monoclinic HfO₂, vacant O site neighboring the H interstitial, O site type: 3 × Hf at mean 2.08 Å, spin polarization 1 μB at q = +2 and 0 μB at q = +1, metastable minimum used for q = +1
functional: DD-r2SCAN
remark: one charge is never the lowest (negative U); the pair isn't bound at some charges
configuration coordinate displacement ΔQ for the +2/+1 transition: 3.33 amu^½ Å
maximum atomic displacement between charge states +2 and +1: 0.16 Å

4H-SiC (space group No. 186), B on the Si site neighboring Mg on the Si site, both defects at cubic (k) sites of the Si sublattice, net magnetic moment 3 μB at q = 0 and 2 μB at q = -1, not the lowest-energy form but a metastable one at q = -1
functional: r²SCAN
remark: the spin is unsure
configuration coordinate displacement ΔQ for the 0/-1 transition: 0.59 amu^½ Å
maximum atomic displacement between charge states 0 and -1: 0.04 Å

α-quartz SiO2 (space group P3221), interstitial F, net spin 0 μB at charge +1 and 1 μB at charge 0, in a metastable form at charge 0
functional: HSE
remark: the same atoms are lower as another defect
configuration coordinate displacement ΔQ for the +1/0 transition: 3.10 amu^½ Å
maximum atomic displacement between charge states +1 and 0: 0.32 Å

diamond cubic Si (space group Fd-3m), Sb on Si's site next to interstitial C, net spin 0 μB at charge +1 and 1 μB at charge 0
functional: HISS
configuration coordinate displacement ΔQ for the +1/0 transition: 1.81 amu^½ Å
maximum atomic displacement between charge states +1 and 0: 0.28 Å

wurtzite GaN (space group No. 186), Li on the Ga site neighboring Mg on the Ga site, net magnetization 1 μB (q = 0), 2 μB (q = -1), metastable geometry for q = -1
functional: HSE
configuration coordinate displacement ΔQ for the 0/-1 transition: 3.39 amu^½ Å
maximum atomic displacement between charge states 0 and -1: 0.32 Å